{"formula": "AlV(P2O7)2", "sg": "P-1", "xc": "r2SCAN+rVV10", "formation energy [eV/atom]": -2.53}
{"formula": "MgSeO4·3H2O", "sg": "P213", "xc": "HSE06 hybrid DFT", "calculated least direct gap [eV]": 6.19}
{"formula": "NaCu6Rh9O18", "sg": "P31m", "xc": "r2SCAN meta-GGA", "mean surface energy of the equilibrium shape [J/m²]": 0.63, "share of the equilibrium shape on its main form of face [%]": 63, "flatness of the equilibrium shape": 3.45, "elongation of the equilibrium shape": 1, "sphericity of the equilibrium shape": 0.69, "formation energy of a 5 nm particle [eV per atom]": -0.785}
{"formula": "GaVO4", "sg": "Cmcm", "case": "(110) surface, on: cation", "xc": "r2SCAN meta-GGA", "remark": "with the H2O split", "adsorption energy of H2O on a metal or metalloid ion [eV]": -2.47}